Calculated properties

cubic Mg4ZnCd3In4 (space group P-43m, cubic) | optB88-vdW (remark: doubtful: it includes the strain energy of another functional's geometry) | heat of formation -0.04 eV per atom